Relaxed structures from a DFT study of the reaction O-Ti(C5H5)(NMe2)2* + NH3 → O-Ti(C5H5)(NH2)(NMe2)* + HNMe2 (co-reactant's ligand exchange; following O-H* + TiCp(NMe2)3 → O-Ti(C5H5)(NMe2)2* + HNMe2; the grafted Ti is bonded to one O of the surface) on α-cristobalite SiO2(101) with 4.9 single silanols per nm²

They can include metastable forms, forms that only their symmetry keeps from distorting, and reference structures, such as a clean host or a free molecule. Many lattices were held, and may come from another functional. Learned potentials proposed many of the starting structures, and made any amorphous part.

A slab (9 C, 35 H, 3 N, 64 O, 32 Si and 1 Ti atoms), relaxed in r2SCAN+rVV10 with the first 40 atoms held:
144
Lattice="12.8567 0 0 -2.0524 12.6918 0 0 0 27.5" pbc="T T F"
H 7.08 2.814 6
H 3.353 5.987 6
H -0.375 9.16 6
H 8.755 12.333 6
H 1.73 0.184 6.474
H 10.859 3.357 6.474
H 7.132 6.53 6.474
H 3.405 9.703 6.474
O 5.86 1.102 7.332
O 2.133 4.275 7.332
O 11.262 7.448 7.332
O 7.535 10.621 7.332
Si 6.589 2.542 7.355
Si 2.862 5.715 7.355
Si -0.866 8.888 7.355
Si 8.264 12.061 7.355
Si 2.254 0.294 7.843
O 9.266 0.518 7.774
Si 11.383 3.467 7.843
O 5.539 3.691 7.774
Si 7.656 6.64 7.843
O 1.812 6.864 7.774
Si 3.929 9.813 7.843
O 10.942 10.037 7.774
O 0 2.816 7.898
O 9.129 5.989 7.898
O 5.402 9.162 7.898
O 1.675 12.335 7.898
Si 5.232 0.017 8.345
O 2.383 1.84 8.29
Si 1.505 3.19 8.345
O 11.512 5.013 8.29
Si 10.634 6.363 8.345
O 7.785 8.186 8.29
Si 6.907 9.536 8.345
O 4.058 11.358 8.29
O 7.806 2.577 8.414
O 4.078 5.75 8.414
O 0.351 8.923 8.414
O 9.48 12.096 8.414
Si 9.109 1.722 8.846
Si 10.779 11.24 8.843
O 10.408 2.679 8.865
Si 5.375 4.891 8.864
O 6.681 5.844 8.867
Si 1.647 8.065 8.853
O 2.956 9.014 8.869
O -0.773 12.192 8.868
O 1.554 3.878 9.796
O 10.642 7.004 9.829
O 6.974 10.145 9.831
O 5.236 0.601 9.861
O 8.946 1.138 10.342
O 1.405 7.493 10.345
O 10.551 10.661 10.332
O 5.176 4.343 10.376
O 0.13 2.153 11.135
Si 0.892 3.584 11.227
Si 4.633 0.344 11.344
O 9.187 5.361 11.265
Si 9.999 6.761 11.285
O 5.483 8.507 11.268
Si 6.289 9.913 11.265
O 1.788 11.626 11.353
O 5.296 11.153 11.533
O -0.164 4.75 11.587
O 3.626 1.551 11.722
O 9.003 7.978 11.66
Si 11.093 10.879 11.838
Si 9.442 1.373 11.863
Si 5.646 4.521 11.923
Si 1.92 7.652 11.87
O 3.398 7.023 12.007
O -0.326 10.184 12.019
O 10.922 0.771 12.123
O 7.127 3.908 12.129
O 9.532 2.94 12.233
O -1.605 12.45 12.197
Si 12.48 1.145 12.3
O 2.055 3.592 12.339
O 5.755 6.08 12.349
O 2.041 9.193 12.33
Si 8.668 4.299 12.382
O 11.177 6.752 12.394
Si 4.911 7.458 12.374
O 7.437 9.929 12.41
Si 1.194 10.573 12.44
O 5.813 0.333 12.461
Si -0.378 5.862 12.746
O 8.421 0.573 12.82
Si 3.338 2.716 12.813
O 0.907 6.84 12.844
Si 8.798 9.129 12.777
O 10.025 10.179 12.837
Si 5.13 12.213 12.754
O 4.622 3.708 12.882
O -0.133 1.88 13.741
O 8.849 4.937 13.867
O 5.07 8.109 13.856
O 1.275 11.179 13.917
H 0.8 1.958 14.016
H 4.945 9.064 13.954
O 2.83 2.126 14.23
H -0.451 4.196 14.229
O -0.717 5.123 14.159
H 9.759 5.061 14.17
O 5.087 11.402 14.151
O 8.686 8.533 14.288
H 8.101 7.777 14.411
H 5.984 11.389 14.644
H 8.036 11.919 14.58
H -0.681 12.665 14.741
H 3.197 1.383 14.799
H 10.69 11.711 14.77
H 2.411 8.565 14.912
H 5.553 0.167 15.217
H 7.903 10.428 15.239
N 7.509 11.367 15.252
C -1.391 12.162 15.402
H 5.185 1.814 15.759
C 2.271 9.107 15.837
H 4.009 10.497 15.847
Ti 1.121 11.191 15.78
H 0.186 0.239 16.031
C 5.083 0.748 16.013
N 3.677 0.382 16.158
N -0.726 11.152 16.208
H 7.684 11.765 16.168
H 10.459 9.881 16.284
C 3.126 10.116 16.34
H 0.336 8.314 16.58
C 1.177 8.982 16.714
H 5.65 0.58 16.943
C 11.16 10.394 16.961
H 3.148 2.197 17.1
C 3.075 1.111 17.265
H 2.021 0.849 17.372
C 2.566 10.601 17.547
H -1.223 9.643 17.592
H 10.567 11.058 17.608
C 1.361 9.906 17.777
H 3.581 0.89 18.22
H 2.972 11.39 18.165
H 0.686 10.076 18.603

A slab (9 C, 32 H, 2 N, 64 O, 32 Si and 1 Ti atoms), relaxed in r2SCAN+rVV10 with the first 40 atoms held:
140
Lattice="12.8567 0 0 -2.0524 12.6918 0 0 0 27.5" pbc="T T F"
H 7.08 2.814 6
H 3.353 5.987 6
H -0.375 9.16 6
H 8.755 12.333 6
H 1.73 0.184 6.474
H 10.859 3.357 6.474
H 7.132 6.53 6.474
H 3.405 9.703 6.474
O 5.86 1.102 7.332
O 2.133 4.275 7.332
O 11.262 7.448 7.332
O 7.535 10.621 7.332
Si 6.589 2.542 7.355
Si 2.862 5.715 7.355
Si -0.866 8.888 7.355
Si 8.264 12.061 7.355
Si 2.254 0.294 7.843
O 9.266 0.518 7.774
Si 11.383 3.467 7.843
O 5.539 3.691 7.774
Si 7.656 6.64 7.843
O 1.812 6.864 7.774
Si 3.929 9.813 7.843
O 10.942 10.037 7.774
O 0 2.816 7.898
O 9.129 5.989 7.898
O 5.402 9.162 7.898
O 1.675 12.335 7.898
Si 5.232 0.017 8.345
O 2.383 1.84 8.29
Si 1.505 3.19 8.345
O 11.512 5.013 8.29
Si 10.634 6.363 8.345
O 7.785 8.186 8.29
Si 6.907 9.536 8.345
O 4.058 11.358 8.29
O 7.806 2.577 8.414
O 4.078 5.75 8.414
O 0.351 8.923 8.414
O 9.48 12.096 8.414
Si 9.108 1.722 8.85
Si 10.778 11.238 8.85
O 10.409 2.678 8.865
Si 5.376 4.891 8.862
O 6.681 5.845 8.866
Si 1.649 8.065 8.855
O 2.955 9.017 8.867
O -0.774 12.19 8.866
O 1.543 3.879 9.796
O 10.663 7.005 9.824
O 6.961 10.164 9.825
O 5.22 0.617 9.851
O 10.549 10.661 10.34
O 8.928 1.156 10.35
O 5.182 4.334 10.372
O 1.438 7.499 10.356
O 0.132 2.153 11.151
Si 0.878 3.592 11.227
O 9.173 5.358 11.223
O 5.473 8.5 11.219
Si 4.607 0.38 11.332
Si 9.986 6.759 11.26
Si 6.27 9.915 11.253
O 1.758 11.663 11.354
O 5.265 11.141 11.547
O -0.183 4.761 11.575
O 8.985 7.978 11.6
O 3.604 1.592 11.707
Si 9.419 1.384 11.877
Si 5.642 4.527 11.918
Si 1.905 7.686 11.895
Si 11.056 10.869 11.862
O 10.901 0.796 12.115
O 3.387 7.083 12.11
O -0.348 10.21 12.064
O 7.123 3.932 12.157
O -1.658 12.44 12.226
Si 12.457 1.152 12.317
O 9.514 2.951 12.258
O 2.043 3.633 12.338
O 5.757 6.097 12.308
O 2.012 9.232 12.337
O 5.806 0.391 12.424
Si 8.669 4.321 12.372
O 11.14 6.751 12.396
Si 4.925 7.478 12.359
O 7.408 9.923 12.402
Si 1.174 10.617 12.455
Si -0.401 5.87 12.736
Si 5.099 12.237 12.732
O 8.386 0.586 12.824
Si 3.319 2.746 12.812
O 0.873 6.863 12.839
Si 8.749 9.09 12.754
O 9.996 10.12 12.84
O 4.61 3.734 12.882
O -0.147 1.901 13.748
O 8.909 5.023 13.829
O 5.098 8.219 13.81
O 1.304 11.236 13.923
H 0.789 1.974 14.018
O -0.744 5.125 14.146
H 4.876 10.498 14.087
O 2.809 2.151 14.22
H -0.447 4.208 14.229
H 9.821 4.98 14.155
H 5.991 8.207 14.184
O 8.457 8.357 14.181
O 5.006 11.454 14.152
H 8.723 7.431 14.254
H 1.374 0.028 14.781
H 3.177 1.421 14.824
H 10.715 11.73 14.754
H 2.818 8.871 14.948
H 5.541 0.351 15.217
C -1.379 12.166 15.41
H 5.131 1.966 15.823
Ti 1.158 11.272 15.788
C 2.529 9.342 15.877
C 5.055 0.888 16.034
H 0.174 0.195 16.074
H 10.487 9.874 16.133
N 3.655 0.489 16.15
H 4.122 10.875 16.171
N -0.691 11.132 16.167
H 0.616 8.325 16.375
C 3.224 10.391 16.525
C 1.369 9.058 16.629
C -1.647 10.291 16.849
H 5.62 0.694 16.959
H 3.06 2.29 17.075
C 3.017 1.204 17.248
H 1.969 0.914 17.342
H -1.163 9.462 17.362
H 10.635 10.869 17.589
C 2.499 10.747 17.685
C 1.355 9.928 17.751
H 3.516 1.004 18.21
H 2.759 11.535 18.378
H 0.59 9.982 18.512

A slab (9 C, 32 H, 2 N, 64 O, 32 Si and 1 Ti atoms), relaxed in r2SCAN+rVV10 with the first 40 atoms held:
140
Lattice="12.8567 0 0 -2.0524 12.6918 0 0 0 27.5" pbc="T T F"
H 7.08 2.814 6
H 3.353 5.987 6
H -0.375 9.16 6
H 8.755 12.333 6
H 1.73 0.184 6.474
H 10.859 3.357 6.474
H 7.132 6.53 6.474
H 3.405 9.703 6.474
O 5.86 1.102 7.332
O 2.133 4.275 7.332
O 11.262 7.448 7.332
O 7.535 10.621 7.332
Si 6.589 2.542 7.355
Si 2.862 5.715 7.355
Si -0.866 8.888 7.355
Si 8.264 12.061 7.355
Si 2.254 0.294 7.843
O 9.266 0.518 7.774
Si 11.383 3.467 7.843
O 5.539 3.691 7.774
Si 7.656 6.64 7.843
O 1.812 6.864 7.774
Si 3.929 9.813 7.843
O 10.942 10.037 7.774
O 0 2.816 7.898
O 9.129 5.989 7.898
O 5.402 9.162 7.898
O 1.675 12.335 7.898
Si 5.232 0.017 8.345
O 2.383 1.84 8.29
Si 1.505 3.19 8.345
O 11.512 5.013 8.29
Si 10.634 6.363 8.345
O 7.785 8.186 8.29
Si 6.907 9.536 8.345
O 4.058 11.358 8.29
O 7.806 2.577 8.414
O 4.078 5.75 8.414
O 0.351 8.923 8.414
O 9.48 12.096 8.414
Si 9.109 1.723 8.844
Si 10.779 11.239 8.845
O 10.409 2.679 8.866
Si 5.375 4.891 8.864
O 6.68 5.845 8.867
Si 1.646 8.065 8.852
O 2.956 9.014 8.869
O -0.772 12.191 8.867
O 1.561 3.886 9.792
O 10.646 7.006 9.827
O 6.97 10.136 9.838
O 5.239 0.6 9.862
O 8.941 1.14 10.34
O 1.401 7.493 10.343
O 10.551 10.661 10.332
O 5.176 4.33 10.372
O 0.173 2.138 11.124
Si 0.911 3.579 11.225
Si 4.636 0.333 11.342
O 9.185 5.368 11.26
Si 10.003 6.766 11.284
O 5.492 8.491 11.285
Si 6.31 9.889 11.282
O 1.814 11.606 11.354
O -0.158 4.731 11.592
O 5.308 11.127 11.566
O 3.623 1.529 11.732
O 9.013 7.986 11.658
Si 9.474 1.384 11.848
Si -1.755 10.869 11.837
Si 5.657 4.497 11.915
Si 1.923 7.638 11.867
O 3.4 7.004 11.986
O -0.314 10.172 11.997
O 10.95 0.778 12.079
O 7.141 3.889 12.111
O 9.556 2.948 12.223
O -1.585 12.438 12.198
Si 12.506 1.137 12.29
O 2.08 3.596 12.331
O 5.76 6.056 12.344
O 2.051 9.177 12.338
Si 8.677 4.298 12.373
O 11.184 6.742 12.387
Si 4.911 7.428 12.372
O 7.446 9.912 12.435
Si 1.2 10.558 12.437
O 5.83 0.334 12.451
Si -0.375 5.849 12.746
Si 5.159 12.243 12.725
O 8.452 0.582 12.813
Si 3.345 2.704 12.816
O 0.912 6.825 12.841
Si 8.816 9.118 12.804
O 10.044 10.167 12.84
O 4.643 3.677 12.88
O -0.119 1.883 13.725
O 8.844 4.931 13.86
O 5.052 8.053 13.867
O 1.275 11.171 13.911
H 0.811 1.957 14.012
H 4.898 8.999 13.98
O 2.83 2.123 14.233
H -0.463 4.184 14.227
O -0.717 5.114 14.159
H 9.75 5.065 14.171
O 5.105 11.466 14.169
O 8.731 8.491 14.294
H 8.136 7.745 14.426
H 5.927 11.529 14.664
H -0.698 12.643 14.725
H 3.183 1.374 14.807
H 10.659 11.711 14.774
H 2.376 8.541 14.912
H 5.526 0.178 15.208
C -1.408 12.152 15.395
H 5.161 1.81 15.794
C 2.241 9.087 15.835
H 3.986 10.467 15.847
Ti 1.095 11.176 15.775
H 0.187 0.236 16.027
C 5.061 0.737 16.021
N 3.656 0.369 16.159
N -0.748 11.134 16.197
H 10.42 9.887 16.286
C 3.099 10.094 16.337
H 0.304 8.305 16.581
C 1.147 8.968 16.714
H 5.632 0.547 16.945
C 11.135 10.385 16.957
H 3.125 2.177 17.109
C 3.052 1.091 17.27
H 1.997 0.829 17.372
C 2.543 10.583 17.542
H -1.252 9.626 17.58
H 10.558 11.056 17.612
C 1.335 9.894 17.773
H 3.555 0.866 18.225
H 2.953 11.371 18.158
H 0.66 10.068 18.599

A slab (7 C, 28 H, 2 N, 64 O, 32 Si and 1 Ti atoms), relaxed in r2SCAN+rVV10 with the first 40 atoms held:
134
Lattice="12.8567 0 0 -2.0524 12.6918 0 0 0 27.5" pbc="T T F"
H 7.08 2.814 6
H 3.353 5.987 6
H -0.375 9.16 6
H 8.755 12.333 6
H 1.73 0.184 6.474
H 10.859 3.357 6.474
H 7.132 6.53 6.474
H 3.405 9.703 6.474
O 5.86 1.102 7.332
O 2.133 4.275 7.332
O 11.262 7.448 7.332
O 7.535 10.621 7.332
Si 6.589 2.542 7.355
Si 2.862 5.715 7.355
Si -0.866 8.888 7.355
Si 8.264 12.061 7.355
Si 2.254 0.294 7.843
O 9.266 0.518 7.774
Si 11.383 3.467 7.843
O 5.539 3.691 7.774
Si 7.656 6.64 7.843
O 1.812 6.864 7.774
Si 3.929 9.813 7.843
O 10.942 10.037 7.774
O 0 2.816 7.898
O 9.129 5.989 7.898
O 5.402 9.162 7.898
O 1.675 12.335 7.898
Si 5.232 0.017 8.345
O 2.383 1.84 8.29
Si 1.505 3.19 8.345
O 11.512 5.013 8.29
Si 10.634 6.363 8.345
O 7.785 8.186 8.29
Si 6.907 9.536 8.345
O 4.058 11.358 8.29
O 7.806 2.577 8.414
O 4.078 5.75 8.414
O 0.351 8.923 8.414
O 9.48 12.096 8.414
Si 10.774 11.238 8.848
Si 9.11 1.72 8.854
O 10.409 2.679 8.864
Si 5.377 4.89 8.852
O 6.68 5.847 8.866
Si 1.651 8.064 8.854
O 2.953 9.021 8.866
O -0.774 12.187 8.869
O 5.246 0.647 9.835
O 1.529 3.844 9.815
O 10.68 7.012 9.819
O 6.908 10.181 9.827
O 5.189 4.294 10.343
O 1.47 7.476 10.35
O 10.512 10.659 10.333
O 8.957 1.151 10.359
O 0.142 2.134 11.24
O 9.22 5.334 11.202
Si 4.601 0.405 11.296
Si 0.884 3.576 11.262
Si 10.005 6.75 11.253
O 5.485 8.523 11.267
Si 6.27 9.94 11.289
O 1.749 11.687 11.257
O -0.163 4.759 11.609
O 8.98 7.948 11.588
O 3.596 1.619 11.657
O 5.264 11.14 11.672
Si 11.056 10.823 11.846
Si 9.439 1.372 11.892
Si 5.685 4.514 11.87
Si 1.947 7.688 11.884
O -0.335 10.166 11.954
O 7.162 3.905 12.104
O 3.419 7.081 12.143
O 10.913 0.767 12.163
O 5.809 6.084 12.212
O 9.558 2.942 12.264
Si 8.701 4.305 12.349
O 2.046 9.253 12.265
Si 1.173 10.616 12.331
O -1.649 12.38 12.258
O 5.769 0.405 12.416
Si 12.475 1.097 12.379
O 2.054 3.637 12.37
O 11.158 6.76 12.39
Si 4.971 7.454 12.377
O 7.46 9.944 12.387
Si -0.377 5.896 12.743
Si 8.76 9.06 12.747
O 8.378 0.611 12.836
Si 3.36 2.767 12.784
O 4.652 3.745 12.849
O 0.895 6.893 12.833
O 10.045 10.043 12.847
Si 5.068 12.286 12.808
O -0.093 1.759 13.845
O 8.907 5.026 13.804
O 1.266 11.258 13.795
O 5.189 8.066 13.867
H 0.848 1.808 14.091
H 6.102 8.234 14.138
O 2.95 2.143 14.217
H 9.81 4.982 14.152
O -0.72 5.192 14.175
H 8.668 7.381 14.22
O 8.428 8.315 14.158
H -0.342 4.319 14.334
O 4.948 11.698 14.308
H 4.234 11.084 14.567
H 3.57 1.532 14.713
H 1.755 8.817 14.925
H -1.458 12.046 15
H 5.463 0.491 15.308
H 3.413 8.324 15.287
Ti 1.514 11.529 15.595
C 2.548 8.871 15.677
N 4.544 0.507 15.752
H -0.765 9.591 15.82
C -0.857 11.815 15.868
N 2.906 10.258 15.96
C -0.483 10.52 16.299
H 4.563 1.146 16.536
H 1.75 1.134 16.632
H 2.191 8.36 16.585
C 1.807 0.058 16.726
H 4.784 9.774 16.768
C 3.885 10.349 17.026
H 4.177 11.388 17.187
C 0.346 10.657 17.443
C 0.497 12.036 17.701
H 0.798 9.849 18.001
H 3.493 9.942 17.973
H 1.098 12.471 18.489

A slab (7 C, 28 H, 2 N, 64 O, 32 Si and 1 Ti atoms), relaxed in r2SCAN+rVV10 with the first 40 atoms held:
134
Lattice="12.8567 0 0 -2.0524 12.6918 0 0 0 27.5" pbc="T T F"
H 7.08 2.814 6
H 3.353 5.987 6
H -0.375 9.16 6
H 8.755 12.333 6
H 1.73 0.184 6.474
H 10.859 3.357 6.474
H 7.132 6.53 6.474
H 3.405 9.703 6.474
O 5.86 1.102 7.332
O 2.133 4.275 7.332
O 11.262 7.448 7.332
O 7.535 10.621 7.332
Si 6.589 2.542 7.355
Si 2.862 5.715 7.355
Si -0.866 8.888 7.355
Si 8.264 12.061 7.355
Si 2.254 0.294 7.843
O 9.266 0.518 7.774
Si 11.383 3.467 7.843
O 5.539 3.691 7.774
Si 7.656 6.64 7.843
O 1.812 6.864 7.774
Si 3.929 9.813 7.843
O 10.942 10.037 7.774
O 0 2.816 7.898
O 9.129 5.989 7.898
O 5.402 9.162 7.898
O 1.675 12.335 7.898
Si 5.232 0.017 8.345
O 2.383 1.84 8.29
Si 1.505 3.19 8.345
O 11.512 5.013 8.29
Si 10.634 6.363 8.345
O 7.785 8.186 8.29
Si 6.907 9.536 8.345
O 4.058 11.358 8.29
O 7.806 2.577 8.414
O 4.078 5.75 8.414
O 0.351 8.923 8.414
O 9.48 12.096 8.414
Si 10.774 11.238 8.846
Si 9.111 1.72 8.854
O 10.409 2.68 8.865
Si 5.378 4.892 8.857
O 6.681 5.848 8.865
Si 1.65 8.065 8.853
O 2.954 9.019 8.867
O -0.773 12.186 8.869
O 5.229 0.631 9.844
O 1.527 3.844 9.814
O 10.678 7.012 9.82
O 6.937 10.174 9.825
O 1.45 7.483 10.348
O 10.508 10.65 10.325
O 8.961 1.15 10.36
O 5.191 4.332 10.363
O 0.158 2.123 11.247
O 9.229 5.315 11.197
O 5.48 8.502 11.228
Si 4.603 0.402 11.32
Si 0.892 3.569 11.265
Si 10.003 6.737 11.251
Si 6.275 9.914 11.267
O 1.759 11.679 11.318
O -0.168 4.744 11.607
O 8.964 7.923 11.591
O 5.265 11.121 11.618
O 3.608 1.616 11.695
Si 11.054 10.811 11.836
Si 9.45 1.365 11.893
Si 5.677 4.533 11.898
Si 1.929 7.678 11.882
O -0.34 10.143 11.942
O 7.158 3.928 12.121
O 3.406 7.071 12.11
O 10.925 0.769 12.165
O -1.644 12.364 12.248
O 9.544 2.931 12.28
O 5.797 6.101 12.286
O 2.042 9.235 12.292
O 5.801 0.408 12.414
Si 12.492 1.085 12.386
O 2.067 3.648 12.363
Si 8.703 4.304 12.356
O 11.154 6.749 12.391
Si 4.945 7.469 12.363
O 7.436 9.913 12.395
Si 1.159 10.592 12.364
Si -0.384 5.879 12.742
Si 8.751 9.04 12.745
O 8.394 0.58 12.831
Si 3.356 2.772 12.819
O 0.889 6.875 12.833
O 10.03 10.031 12.825
Si 5.087 12.257 12.761
O 4.651 3.751 12.867
O 8.927 5.032 13.804
O 5.115 8.188 13.823
O 1.193 11.207 13.84
O -0.076 1.739 13.852
H 0.858 1.72 14.137
H 9.832 4.981 14.147
O 2.934 2.174 14.249
O -0.733 5.176 14.173
H 8.687 7.373 14.231
H 6.014 8.192 14.181
O 8.437 8.305 14.166
H 4.794 10.609 14.227
O 4.918 11.566 14.225
H -0.319 4.324 14.353
H 3.529 1.54 14.782
H -1.452 10.698 14.947
H 5.264 0.295 15.108
H 2.953 9.042 15.06
H 10.397 12.127 15.218
Ti 1.215 11.552 15.638
N 4.422 0.458 15.662
H 0.389 8.623 15.719
C -1.687 11.487 15.667
C 2.442 9.477 15.909
N -0.507 12.261 15.988
C 1.082 9.259 16.255
H 4.739 0.864 16.538
H 0.53 1.284 16.642
H 10.738 11.012 16.563
C 2.984 10.392 16.828
H 3.985 10.8 16.805
C 1.302 0.582 16.989
H 2.208 1.161 17.187
C 0.795 10.026 17.408
C 1.963 10.745 17.75
H 0.95 0.146 17.939
H -0.158 10.082 17.914
H 2.059 11.448 18.567

A slab (7 C, 28 H, 2 N, 64 O, 32 Si and 1 Ti atoms), relaxed in r2SCAN+rVV10 with the first 40 atoms held:
134
Lattice="12.8567 0 0 -2.0524 12.6918 0 0 0 27.5" pbc="T T F"
H 7.08 2.814 6
H 3.353 5.987 6
H -0.375 9.16 6
H 8.755 12.333 6
H 1.73 0.184 6.474
H 10.859 3.357 6.474
H 7.132 6.53 6.474
H 3.405 9.703 6.474
O 5.86 1.102 7.332
O 2.133 4.275 7.332
O 11.262 7.448 7.332
O 7.535 10.621 7.332
Si 6.589 2.542 7.355
Si 2.862 5.715 7.355
Si -0.866 8.888 7.355
Si 8.264 12.061 7.355
Si 2.254 0.294 7.843
O 9.266 0.518 7.774
Si 11.383 3.467 7.843
O 5.539 3.691 7.774
Si 7.656 6.64 7.843
O 1.812 6.864 7.774
Si 3.929 9.813 7.843
O 10.942 10.037 7.774
O 0 2.816 7.898
O 9.129 5.989 7.898
O 5.402 9.162 7.898
O 1.675 12.335 7.898
Si 5.232 0.017 8.345
O 2.383 1.84 8.29
Si 1.505 3.19 8.345
O 11.512 5.013 8.29
Si 10.634 6.363 8.345
O 7.785 8.186 8.29
Si 6.907 9.536 8.345
O 4.058 11.358 8.29
O 7.806 2.577 8.414
O 4.078 5.75 8.414
O 0.351 8.923 8.414
O 9.48 12.096 8.414
Si 9.109 1.72 8.855
O 10.409 2.679 8.865
Si 5.376 4.891 8.861
O 6.681 5.845 8.866
Si 1.65 8.066 8.852
O 2.955 9.018 8.867
Si 10.776 11.237 8.85
O -0.775 12.19 8.868
O 5.242 0.649 9.837
O 1.511 3.861 9.805
O 10.67 7.007 9.822
O 6.951 10.163 9.827
O 1.443 7.491 10.349
O 10.532 10.656 10.337
O 8.952 1.153 10.36
O 5.179 4.337 10.371
O 0.142 2.144 11.245
O 9.213 5.321 11.21
O 5.491 8.483 11.231
O 1.762 11.664 11.237
Si 4.609 0.386 11.304
Si 0.879 3.59 11.255
Si 9.99 6.743 11.253
Si 6.276 9.903 11.262
O -0.174 4.763 11.617
O 8.958 7.937 11.588
O 5.258 11.113 11.576
O 3.597 1.585 11.695
Si 9.425 1.362 11.898
Si 5.652 4.52 11.914
Si 1.918 7.696 11.882
Si 11.056 10.828 11.858
O -0.332 10.184 12
O 7.138 3.929 12.132
O 3.392 7.083 12.115
O 10.906 0.779 12.168
O 9.516 2.928 12.29
O 2.075 3.663 12.328
O 5.759 6.084 12.323
O 2.039 9.252 12.293
O -1.661 12.389 12.259
O 5.789 0.368 12.414
Si 12.469 1.109 12.383
Si 8.683 4.307 12.366
O 11.14 6.763 12.393
Si 4.932 7.469 12.373
O 7.427 9.917 12.4
Si 1.186 10.631 12.35
Si -0.395 5.901 12.749
Si 8.748 9.05 12.748
O 8.374 0.562 12.826
Si 3.329 2.746 12.801
O 0.876 6.899 12.837
O 10.02 10.047 12.833
Si 5.079 12.22 12.75
O 4.637 3.709 12.879
O 8.907 5.035 13.814
O 5.1 8.206 13.826
O 1.328 11.331 13.786
O -0.095 1.758 13.851
H 0.852 1.893 14.062
H 4.83 10.503 14.133
O 2.803 2.162 14.205
H 9.812 4.985 14.157
O -0.746 5.207 14.183
H 8.679 7.373 14.222
H 5.998 8.207 14.187
O 8.437 8.307 14.165
O 4.955 11.461 14.182
H -0.333 4.358 14.378
H 3.151 1.416 14.809
H 2.162 8.691 14.916
H -1.397 12.256 14.888
H 5.46 0.096 15.342
Ti 0.864 11.373 15.57
N -1.011 11.606 15.571
C 1.807 9.198 15.802
H 5.198 1.755 15.911
H -0.322 8.565 15.929
H -1.767 11.101 16.011
N 3.527 0.477 16.101
C 4.97 0.697 16.111
C 0.503 9.136 16.335
H 3.583 10.402 16.412
C 2.56 10.097 16.594
H 5.415 0.44 17.084
H 1.793 1.096 17.11
H 3.097 2.307 17.052
C 2.873 1.236 17.159
C 0.452 9.989 17.467
C 1.724 10.577 17.631
H -0.418 10.182 18.078
H 3.221 0.925 18.156
H 2.003 11.295 18.39

A slab (7 C, 28 H, 2 N, 64 O, 32 Si and 1 Ti atoms), relaxed in r2SCAN+rVV10 with the first 40 atoms held:
134
Lattice="12.8567 0 0 -2.0524 12.6918 0 0 0 27.5" pbc="T T F"
H 7.08 2.814 6
H 3.353 5.987 6
H -0.375 9.16 6
H 8.755 12.333 6
H 1.73 0.184 6.474
H 10.859 3.357 6.474
H 7.132 6.53 6.474
H 3.405 9.703 6.474
O 5.86 1.102 7.332
O 2.133 4.275 7.332
O 11.262 7.448 7.332
O 7.535 10.621 7.332
Si 6.589 2.542 7.355
Si 2.862 5.715 7.355
Si -0.866 8.888 7.355
Si 8.264 12.061 7.355
Si 2.254 0.294 7.843
O 9.266 0.518 7.774
Si 11.383 3.467 7.843
O 5.539 3.691 7.774
Si 7.656 6.64 7.843
O 1.812 6.864 7.774
Si 3.929 9.813 7.843
O 10.942 10.037 7.774
O 0 2.816 7.898
O 9.129 5.989 7.898
O 5.402 9.162 7.898
O 1.675 12.335 7.898
Si 5.232 0.017 8.345
O 2.383 1.84 8.29
Si 1.505 3.19 8.345
O 11.512 5.013 8.29
Si 10.634 6.363 8.345
O 7.785 8.186 8.29
Si 6.907 9.536 8.345
O 4.058 11.358 8.29
O 7.806 2.577 8.414
O 4.078 5.75 8.414
O 0.351 8.923 8.414
O 9.48 12.096 8.414
Si 9.111 1.723 8.846
Si 10.774 11.239 8.849
O 10.409 2.68 8.865
Si 5.377 4.889 8.855
O 6.678 5.848 8.865
Si 1.651 8.064 8.856
O 2.954 9.021 8.868
O -0.771 12.184 8.87
O 1.555 3.867 9.803
O 10.678 7.016 9.818
O 6.919 10.169 9.833
O 5.229 0.603 9.855
O 8.954 1.148 10.346
O 5.195 4.281 10.342
O 10.496 10.679 10.337
O 1.468 7.48 10.354
O 0.198 2.113 11.172
Si 0.913 3.569 11.245
O 9.189 5.36 11.199
Si 4.612 0.395 11.337
Si 10.004 6.757 11.253
O 5.471 8.538 11.287
Si 6.276 9.944 11.293
O 1.788 11.668 11.405
O -0.167 4.724 11.59
O 8.999 7.97 11.601
O 3.608 1.612 11.674
O 5.299 11.174 11.663
Si 11.066 10.837 11.842
Si 9.481 1.397 11.856
Si 5.685 4.498 11.872
Si 1.943 7.66 11.893
O -0.338 10.15 11.903
O 10.951 0.783 12.105
O 7.166 3.891 12.112
O 3.423 7.062 12.132
O 9.59 2.967 12.218
O 5.819 6.076 12.191
Si 12.511 1.115 12.334
Si 8.703 4.31 12.34
O 2.029 9.211 12.323
O -1.619 12.39 12.265
O 5.812 0.45 12.431
O 2.069 3.632 12.364
O 11.161 6.735 12.386
Si 4.972 7.437 12.375
O 7.454 9.951 12.409
Si 1.145 10.565 12.41
Si -0.382 5.853 12.732
O 8.441 0.636 12.826
Si 3.363 2.752 12.813
O 0.898 6.84 12.829
Si 8.772 9.081 12.756
Si 5.112 12.338 12.777
O 4.654 3.739 12.857
O 10.045 10.076 12.852
O -0.101 1.855 13.769
O 8.927 5.002 13.804
O 5.201 8.026 13.873
O 1.087 11.117 13.91
H 0.832 1.915 14.05
H 9.837 4.958 14.134
O 2.938 2.122 14.228
O -0.733 5.131 14.154
H 6.119 8.062 14.176
O 8.438 8.347 14.175
H -0.399 4.231 14.268
H 8.755 7.441 14.279
O 4.9 11.731 14.274
H 5.653 11.268 14.652
H 3.476 1.423 14.767
H -0.587 12.685 14.806
H 3.711 9.596 14.854
H 1.426 8.234 15.113
H 5.197 0.338 15.388
H 10.795 12 15.495
N 4.239 0.356 15.738
C 3.059 9.626 15.713
Ti 1.337 11.237 15.736
C -1.104 12.481 15.745
C 1.852 8.904 15.851
H 0.733 0.75 16.232
H 4.263 0.85 16.627
N -0.297 11.629 16.607
C 3.226 10.424 16.869
C 1.27 9.256 17.085
H 4.039 11.111 17.055
H 0.325 8.89 17.46
H 10.946 10.71 17.601
C 2.118 10.198 17.72
C -1.009 11.304 17.818
H -1.342 12.221 18.325
H -0.385 10.743 18.513
H 1.939 10.682 18.67
